Simulation summary

Within DFT (r2SCAN), InNaSi₂O₆ clinopyroxene is found to have a calculated lowest direct band-gap energy E_dir of 4.609 eV.
The (010) surface of Rb4Au2O [C2/m] (10.8 Å film) was studied in r2SCAN+D3(BJ), where its calculated lowest direct band-gap energy E_dir equals 0.993 eV.
Sb₂S₂Te [R3̄m] was studied in PBEsol+D3 (remark: doubtful: it relaxed to a cell whose proportions differ from the given one's by over 8%), where its calculated lowest direct band-gap energy E_dir equals 0.444 eV.
Within DFT (PBEsol), Cs2SeF4Cl2 [I4/m] is found to have a calculated lowest direct band-gap energy E_dir of 3.065 eV.
A sheet of SnHf₂Se₅Te [Cm] (1 layer) was studied in HSE06+D3, where its calculated lowest direct band-gap energy E_dir equals 1.357 eV.
the CdTe(100) surface [Pmmn] (11.5 Å film) was studied in r2SCAN+SOC, where its calculated lowest direct band-gap energy E_dir equals 1.623 eV. Experimentally, bulk CdTe (sphalerite, F-43m) has a band gap of 1.5 eV (at Γ).
Within r2SCAN+D3(BJ), a sheet of AlLiP₂S₆ [C2/c] (2 layers) is found to have a calculated lowest direct band-gap energy E_dir of 3.380 eV.
Ag₂CaSrAs₂ [P3̄m1] was studied in HISS, where its calculated lowest direct band-gap energy E_dir equals 0.707 eV and its directionally averaged hole effective mass (harmonic mean) equals 0.095 mₑ.
the AlScO₃(010) surface [P2₁/m] (6.5 Å film) was studied in hybrid DFT (HSE06), where its calculated lowest direct band-gap energy E_dir equals 5.117 eV.
Within DFT (LDA), CaLiAs [Pnma] is found to have a calculated lowest direct band-gap energy E_dir of 1.071 eV.
Within GW (G0W0 from r2SCAN), PtSe [P4₂/m] is found to have a calculated lowest direct band-gap energy E_dir of 0.779 eV.
Ga₅N₂P₂As [Imm2] was studied in HISS, where its calculated lowest direct band-gap energy E_dir equals 1.716 eV and its directionally averaged hole effective mass (harmonic mean) equals 0.297 mₑ.